HSE06 (relaxed in HSE06) + transition-state theory with r2SCAN prefactors run on H interstitial in 1:1:1 (In:Sn:Zn) amorphous In-Sn-Zn oxide, mean over samples (remark: a learned potential made the glass; the activation energy is too high, to judge by measurements on In-Ga-Zn oxides) finished: common logarithm of the defect's diffusion coefficient in cm² s⁻¹, charge state +1, 100 °C = -19.3, common logarithm of the defect's diffusion coefficient in cm² s⁻¹, charge state +1, 200 °C = -15.6, common logarithm of the defect's diffusion coefficient in cm² s⁻¹, charge state +1, 300 °C = -13.2, common logarithm of the defect's diffusion coefficient in cm² s⁻¹, charge state +1, 400 °C = -11.5
transition-state theory on RPBE with PBEsol's prefactor run on Pd adatom at a close-packed Ta(110) step (remark: the same calculation in r2SCAN+rVV10 missed its lab check on barriers) finished: single-path rate of terrace migration by hopping at 25 °C = 5300 s⁻¹, single-path rate of terrace migration by hopping at 100 °C = 270000 s⁻¹, single-path rate of terrace migration by hopping at 250 °C = 2.3e+07 s⁻¹, single-path rate of terrace migration by hopping at 400 °C = 2.7e+08 s⁻¹
HSE06 ΔSCF on r2SCAN+rVV10 geometries run on Si0.5Ge0.5(100)(2×1) surface with one chlorine atom bonded to each end of every dimer, Si atom (in H8NSi3; bonded to 3 H and N; one of 2 alike) of reacted trisilylamine (split into ClH8NSi3 (with Cl from the slab, with no bond to the surface) and H (on Ge)), coverage 0.82 per nm² (remark: its lab check passed, but had no case like this; one random arrangement of the alloy; other products may be lower) finished: Si 2p3/2 core ionization energy (relative to the vacuum level of the surface with no adsorbate, calibrated using one experimental peak) = 106.30 eV, Si 2p3/2 relative binding energy (substrate line set to zero) = 0.87 eV
HSE06 ΔSCF on r2SCAN geometries run on amorphous Ga2O3, O atom (of a hydroxyl; neighbours Ga at 1.88 Å (which has 4 O), Ga at 1.93 Å (5 O); H at 0.979 Å; 0.98 Å from the defect) at an O vacancy holding two H (charge +2; as one H on metal and a hydroxyl; the missing O was bonded to 3 Ga; nearest metals Ga at 1.9 Å, Ga at 2.3 Å, Ga at 2.5 Å, Ga at 2.7 Å and Ga at 2.9 Å) (remark: a learned potential made the glass; without the cell's charged background, about 0.2 eV higher per unit of positive charge) finished: ΔE_B(O 1s) with respect to the pristine-film O average = 1.92 eV
DD-PBE0 on HSE06 geometries run on α-Al2O3, (Hf_Al + H_i) complex, charge -1, spin 1/2, about C1 symmetry, nucleus: Hf with 1 H at 1.76 Å and 6 O at 2.07 to 2.21 Å, part of the defect and with the most spin (remark: hardly checked against measurements for such a metal; the orbital term is left out, and may be large; the isotropic part lacks core polarization) finished: ¹⁷⁷Hf Fermi contact hyperfine interaction = -101 MHz, axial part (A∥ − A_iso)/2 of the ¹⁷⁷Hf hyperfine tensor = 17.4 MHz
rev-vdW-DF2 run on amorphous SiO2 with 4.1 OH per nm², band of the Si-O stretch of OH bonded to Si (mixed with the motion of the slab's own bonds; 4 modes per cell) at the reacting site after the step O-H* + SiMe3(NEt2) → O-SiMe2(NEt2)* + CH4, 1.5 nm² cell (remark: such values missed their lab check in r2SCAN+rVV10; one small patch, and a learned potential made the glass; the product may have lower forms) finished: intensity-weighted centroid of the harmonic frequencies = 942 1/cm
detailed balance with unit sticking on optB88-vdW//rev-vdW-DF2 run on Al(N(CH3)2)2I adsorbed on Al/Cu-terminated θ-CuAl2(101) (remark: the same calculation in rev-vdW-DF2 missed its lab check on binding energies) finished: log₁₀ of the desorption rate coefficient in s⁻¹ at 200 °C = -6.7, log₁₀ of the desorption rate coefficient in s⁻¹ at 300 °C = -2.0, log₁₀ of the desorption rate coefficient in s⁻¹ at 400 °C = 1.2
DFT-r2SCAN run on WC (P-6m2), S_i defect, most stable site, S takes a site of C and pushes that atom out, S next to 6 W and 9 C, host C displaced off the lattice sites, S taken from H2S with release of H2 (remark: not checked against measurements) finished: heat of solution without zero-point correction = 6.16 eV, ZPE-corrected solution energy = 6.11 eV
binary-encounter-Bethe (BEB) theory on G0W0 levels//ωB97X-D3(BJ) run on gaseous Pt(acac), name: (acetylacetonato)platinum (remark: not checked against measurements) finished: peak total electron-impact ionisation cross-section = 24.5 Å², electron energy at which the ionization cross section peaks = 76 eV
DFT-HSE06 run on ordered In0.25Al0.75P (P-43m), Ba_Al defect, an ordered alloy finished: shortest Ba–P bond length, q = +2 = 2.97 angstrom, magnitude of the Ba displacement from its lattice site for defect charge +2 = 0.80 angstrom, shortest Ba–P bond length, q = 0 = 2.88 angstrom, magnitude of the Ba displacement from its lattice site for defect charge 0 = 0.74 angstrom, shortest Ba–P bond length, q = -1 = 2.91 angstrom, magnitude of the Ba displacement from its lattice site for defect charge -1 = 0.40 angstrom
LAK on r2SCAN geometries run on amorphous In-Ga-O with In:Ga = 1:5, Ga atom (neighbours O at 1.86, 1.86 and 1.87 Å; H at 1.55 Å; nearest metal Ga at 3.23 Å; 1.55 Å from the defect) at an O vacancy holding one H (charge +1; as H on metal; the missing O was bonded to 1 In and 2 Ga; nearest metals Ga at 1.7 Å, In at 2.2 Å, Ga at 2.8 Å, Ga at 3.0 Å and Ga at 3.3 Å) (remark: such values missed their lab check; a learned potential made the glass; includes a lasting rearrangement of the glass; the sign means little, as η is near 1) finished: quadrupole interaction constant C_Q of the ⁷¹Ga nucleus = -28.0 MHz, EFG asymmetry parameter η = 0.94
DFT-HSE06 run on nitrogen substituting for oxygen in amorphous indium gallium zinc oxide (In:Ga:Zn = 2:2:1), at an O site originally bonded to Ga at 1.85 Å, Ga at 1.86 Å, In at 2.25 Å (remark: a learned potential made the glass; not checked against measurements, and a related check on crystals missed; the RPA puts such levels lower in energy; one site in one model; includes a lasting rearrangement of the glass) finished: transition level ε(1+/1−) measured down from the CBM = 0.57 eV
r2SCAN+rVV10//rev-vdW-DF2 run on reaction Co(iPr-dad)2* → Co(CH3CH(CH3)NCHCNCH(CH3)CH3)(iPr-dad)* + H* on Co/Si-terminated CoSi(100) precovered with 10.2 H per nm², 1.56 nm² cell, iPr-dad: 1,4-diisopropyl-1,4-diazabutadiene (remark: the same calculation in rev-vdW-DF2 missed its lab check on clean surfaces' barriers; the slab's lower magnetic state isn't used; it binds differently on the clean surface) finished: coverage-induced shift of the transition-state energy from its clean-surface value, both relative to the gas phase = 1.82 eV
r2SCAN+rVV10 run on one F atom on free-standing graphene with a trivacancy (remark: only between two bound sites, not for getting free; leaving the opening costs more) finished: ZPE correction to the penetration barrier, from the adsorbed state = 0.00 eV
DFT-HSE06 run on 4H-SiC, vanadium substituting for silicon next to a native carbon interstitial, 4H polytype, charge +1, spin 1, on the quasi-cubic site of Si, about C3v symmetry, nucleus: C with 1 C at 1.32 Å and 3 Si at 1.92 Å, 3.07 Å from the atom with the most spin (remark: the ground state is unsure) finished: smallest-magnitude principal value of the ¹³C hyperfine tensor = -2.14 MHz, principal ¹³C hyperfine coupling constant of intermediate magnitude = -2.14 MHz, principal ¹³C hyperfine coupling constant of largest magnitude = -7.99 MHz, core-polarization contribution to the ¹³C isotropic hyperfine coupling constant = -4.86 MHz
ωB97M-V//ωB97X-D3(BJ) run on the reactant complex of the gas-phase protolysis MnCp2 + CH3CH2OH → Mn(CH3CH2O)Cp + CpH, sextet (remark: not checked against measurements; a ground state's spin is unsure) finished: ΔH_298 with respect to the isolated reactants = -33.2 kJ/mol